{"compound": "WSSe", "system": "freestanding sheet, +1.6% biaxial strain in its plane", "method": "PW91", "hole effective mass (harmonic mean over directions) [mₑ]": 2.275}